Simulation summary

Crystal	Symmetry	Case	Functional	Remark	Result
Ga2AlNAs2	P3m1	using the In2AlNAs2 cell parameters	DFT-PBEsol	-	density of states within about 0.2 eV of the Fermi level 0.126 states/eV per atom
CaLi2In intermetallic	Fm-3m	-	rSCAN	-	density of states within about 0.2 eV of the Fermi level 0.611 states/eV per atom; mean Fermi velocity 4.417 10⁵ m/s
MgHfPd2 intermetallic	Fm-3m	-	LAK	-	density of states within about 0.2 eV of the Fermi level 0.536 states/eV per atom; mean Fermi velocity 6.489 10⁵ m/s
Ru5Ge	P2/m	+1% uniaxial strain along [010]	DFT-PBEsol	doubtful: it relaxed to a cell whose proportions differ from the given one's by over 8%	density of states within about 0.2 eV of the Fermi level 1.064 states/eV per atom; energy relative to the unstrained cell 1.058 meV/atom; uniaxial stress, positive in tension 2.500 GPa
HfZrCO	P4/mmm	-	SCAN	-	density of states within about 0.2 eV of the Fermi level 0.345 states/eV per atom; mean Fermi velocity 7.794 10⁵ m/s
Pt3Se4Te2	P3m1	+1.6% uniaxial strain along [11-20], other dimensions held	r2SCAN+rVV10	-	density of states within about 0.2 eV of the Fermi level 0.300 states/eV per atom
VPt2S5Se	P3m1	-	r2SCAN+D3(BJ)	-	density of states within about 0.2 eV of the Fermi level 0.230 states/eV per atom; spin polarisation near the Fermi level 70.37 %; largest spin moment on one atom 1.319 μB
TiFeNiAl intermetallic	F-43m	-	DFT (LDA)	-	density of states within about 0.2 eV of the Fermi level 0.810 states/eV per atom; mean Fermi velocity 2.789 10⁵ m/s; largest spin moment on one atom 0.000 μB
Au2In2BiSb (gold indium bismuth antimonide)	P-4m2	+3% biaxial strain in (001), no Poisson relaxation	r2SCAN+SOC	-	density of states within about 0.2 eV of the Fermi level 0.405 states/eV per atom; energy relative to the unstrained cell 21.45 meV/atom; mean in-plane stress, positive in tension 4.023 GPa
Ta2Co intermetallic	I4/mcm	under biaxial strain of +1% in the (110) plane	optB88-vdW	doubtful: the average over energy may be far from the value at the Fermi level itself, and can even change the other way	density of states within about 0.2 eV of the Fermi level 0.859 states/eV per atom
Mo3Ni2	C2/m	-	AM05	-	density of states within about 0.2 eV of the Fermi level 0.523 states/eV per atom
V6MoW3 intermetallic	Amm2	-	rev-vdW-DF2	-	density of states within about 0.2 eV of the Fermi level 1.000 states/eV per atom